DFT results

Li2Sr3In (space group #164)
functional: DFT-r2SCAN
avg. Bader charge (Sr): 1.12 e
avg. Bader charge (In): -3.31 e

Sr2PtAuAl4 (space group #38)
functional: DFT-r2SCAN
number of 5d electrons per platinum atom in filled states: 9.1
platinum 5d band centre (filled states only, Fermi level at zero): -4.09 eV
number of 5d electrons per gold atom in filled states: 9.6
gold 5d band centre (filled states only, Fermi level at zero): -5.83 eV
number of 3p electrons per aluminum atom in filled states: 2.5
aluminum 3p band centre (filled states only, Fermi level at zero): -2.86 eV

SrHg2Br6 (space group #12)
functional: r²SCAN+rVV10
hole DOS effective mass: 0.98 mₑ
N_v at 300 K: 2.4e+19 per cm³
VB1–VB2 splitting: 0.27 eV

cubic hafnium(IV) nitride
functional: DFT-r2SCAN
electron effective mass: 0.41 mₑ